{"formula": "Ag", "sg": "Fm-3m", "case": "V on Ag's site at the intrinsic stacking fault on (111)", "xc": "r²SCAN", "remark": "not checked against measurements", "ΔE_seg (site adjacent to the fault plane, nearest position, negative = segregation favored) [eV]": 0.022, "ΔE_seg (most favorable site near the fault, negative = segregation favored) [eV]": 0.002}
{"formula": "clean W(110) surface", "case": "C atom (bonded to 3 H and C; C-C 1.50 Å) of intact adsorbed acetone, coverage 0.88 per nm²", "xc": "r²SCAN+rVV10", "min. C-H bond distance [angstrom]": 1.09, "largest bonded C–H distance [angstrom]": 1.12, "height relative to the topmost heavy atom of the surface before adsorption [angstrom]": 2.8}
{"formula": "low-density amorphous InGaZnO₄ (5.24 g/cm³)", "case": "O atom (bonded to 1 In and 3 Zn; 3.17 Å from the defect) at an O vacancy holding one H (charge -1; as H on metal; the missing O was bonded to 2 Ga and 1 Zn; nearest metals Ga at 2.0 Å, Ga at 2.2 Å, In at 2.6 Å, Zn at 2.6 Å and Ga at 3.3 Å)", "xc": "r²SCAN", "remark": "such values missed their lab check; a learned potential made the glass; it may ionize in a larger cell; metals trap two of the electrons, and in HSE06 such forms are almost never as stable as charge +1", "oxygen-17 quadrupolar coupling C_Q [MHz]": -1.51, "EFG asymmetry parameter η": 0.75}
{"formula": "clean (0001)-oriented α-Al₂O₃ surface", "case": "surface O atom (bonded to 3 Al, and to O of the adsorbate; 0.2 Å below the adsorbate-free surface's top heavy atom) beside adsorbed atomic O, coverage 0.73 per nm²", "xc": "PBEsol ΔSCF on r²SCAN+rVV10 geometries", "remark": "less sure, as electrons probably drifted into a level that the hole pulls down", "O 1s BE (vs. E_vac of the adsorbate-free surface, one-point calibration to experiment) [eV]": 537.92, "O 1s binding energy shift relative to the substrate peak [eV]": 2.45}
{"formula": "undercoordinated In with one dangling bond, two bonds to P and one to O near the interface of HfO₂-capped, In-terminated InP(001)", "case": "0.9 Å into the InP from interface 2, the lower cation-terminated (001) face of InP against HfO2, total charge +1, reaction: In-H + H on an anion → bare In + H2", "xc": "r²SCAN + transition-state theory with a kT/h prefactor", "remark": "one path at one site in one model; not checked against measurements", "log10 kr (s⁻¹, ZPE-corrected, T = 125 °C)": 3.1, "log10 kr (s⁻¹, ZPE-corrected, T = 400 °C)": 7.3}
{"formula": "the reaction BHF* → BF* + H* on Mo(321)", "xc": "rev-vdW-DF2", "remark": "not checked against measurements", "ΔrE for separately adsorbed species [eV]": -0.38}
{"formula": "TiN(100) (clean surface)", "case": "reaction [C5H7O2]* + Hf(NMe2)4 → NMe2* + [C5H7O2]Hf(NMe2)3* (Hf(NMe2)4 = tetrakis(dimethylamido)hafnium) at a full inhibitor layer of acetylacetone (enol) (bound by Hacac → C5H7O2* + ½ H2; 3.4 per nm²), less one molecule per cell,, 1.78 nm² cell", "xc": "rev-vdW-DF2//r²SCAN+rVV10", "remark": "not checked against measurements", "energy of the transition state with respect to the separated reactants [eV]": 1.30, "activation energy from the adsorbed state [eV]": 1.82}
{"formula": "decomposition of chemisorbed or physisorbed CH₃C(CH₂)CH₂ to surface-bound CH₃C(CH)CH₂ and H on Al/Rh-terminated RhAl(110)", "xc": "harmonic transition-state theory on r²SCAN+rVV10//rev-vdW-DF2", "remark": "the same calculation in rev-vdW-DF2 missed its lab check on barriers", "200 °C forward rate constant, log10(k/s⁻¹)": 6.1, "300 °C forward rate constant, log10(k/s⁻¹)": 7.3, "400 °C forward rate constant, log10(k/s⁻¹)": 8.2, "base-10 logarithm of the per-site reverse rate constant in s⁻¹ at 300 °C and unit coverages": 8.0}
{"formula": "Ir", "sg": "Fm-3m", "case": "interstitial Ir, Ir-Ir dumbbell on Ir's site, oriented about ⟨100⟩", "xc": "PBEsol", "remark": "not checked against measurements", "defect formation energy [eV]": 9.04}
{"formula": "amorphous Si₃N₄ film surface with NH₂ and NH site densities of 4.3 and 4.3 nm⁻², respectively", "case": "reaction N-H* + MoO2Br2 → N-MoO2Br* + HBr at a full inhibitor layer of acetylacetone (enol) (bound by Hacac + NH2* → C5H7O2* + NH3; 3.4 per nm²), less one molecule per cell,, 1.16 nm² cell", "xc": "HSE06-D3(BJ)//r²SCAN+rVV10", "remark": "not checked against measurements; its edge-sharing tetrahedra may be unusually reactive; one patch of a glass that a learned potential made; the slab has a lower form", "reaction energy from the separated reactants to the separated products [eV]": 0.40}
{"formula": "reaction [ZnF₂(H₂O)₄] + F⁻ ⇌ [ZnF₃(H₂O)₂]⁻ + 2 H₂O in aqueous solution", "xc": "r²SCAN-D4/SMD//B3LYP-D4 with 12 explicit outer waters", "remark": "the same calculation in ωB97M-V/SMD missed its lab check; the method's mean absolute error on like measurements is 1.9 log units", "log10 K_assoc at T = 25 °C": -1.4}
{"formula": "gas-phase dissociative ionization e⁻ + PdCp → Pd + Cp⁺ + 2 e⁻", "xc": "B2GP-PLYP-D3(BJ)//ωB97X-D3(BJ)", "remark": "not checked against measurements; a structure keeps a stray imaginary mode", "thermodynamic threshold (T = 0 K) [eV]": 10.07}
{"formula": "amorphous gallium zinc oxide with an atomic Ga:Zn ratio of 1:2", "case": "Zn atom (neighbours O at 1.91, 1.98, 2.00 and 2.04 Å; nearest metal Zn at 2.73 Å; 3.41 Å from the defect) at interstitial H (charge 0; as H on metal; nearest metals Zn at 1.7 Å, Ga at 1.9 Å, Ga at 2.7 Å, Zn at 2.9 Å and Ga at 2.9 Å)", "xc": "HSE06 on r²SCAN geometries", "remark": "a learned potential made the glass; the structure isn't a minimum in HSE06; this form is never the stable one in HSE06", "Ns↑ − Ns↓ in the atom's PAW sphere [electrons]": -0.001, "atomic p spin population (PAW sphere) [electrons]": -0.001, "on-site d spin population (PAW sphere) [electrons]": 0.003}
{"formula": "gas-phase ion-pair dissociation e⁻ + WSCl₄ → WSCl₃⁺ + Cl⁻ + e⁻", "xc": "CCSD(T)//ωB97X-D3(BJ)", "remark": "not checked against measurements; some of this molecule's thresholds have a large triples correction", "thermodynamic threshold (T = 0 K) [eV]": 7.03}
{"formula": "PdTeI", "sg": "No. 131", "case": "r2SCAN structure", "xc": "r²SCAN", "remark": "without dispersion, so weakly bound layers or chains may lie too far apart", "G/A (ballistic) across (001) [×10¹⁵ S/m²]": 0.505, "G/A (ballistic) across (100) [×10¹⁵ S/m²]": 0.0633, "G/A (ballistic) across (110) [×10¹⁵ S/m²]": 0.0642, "G/A (ballistic) across (101) [×10¹⁵ S/m²]": 0.419, "G/A (ballistic) across (111) [×10¹⁵ S/m²]": 0.366}
{"formula": "gas-phase reaction Sr(OtBu)2 → Sr(OtBu) + OtBu", "xc": "CCSD(T)//PBE0-D3(BJ)", "remark": "not checked against measurements", "bond-breaking enthalpy at 298 K [kJ mol⁻¹]": 395.0}